DFT results

hexagonal La₂O₃, Hf_La–F_O complex, charge -1, spin 1/2, on the O site with 6 La at a mean 2.73 Å, about C1 symmetry, nucleus: La with 7 O at 2.32 to 2.73 Å, 3.85 Å from the atom with the most spin / PBEsol on HSE06 geometries (remark: the cell is far too small for this state; the isotropic part lacks core polarization) / isotropic ¹³⁹La hyperfine coupling a: 26.9 MHz / axial ¹³⁹La hyperfine coupling b (A∥ = a + 2b): -0.42 MHz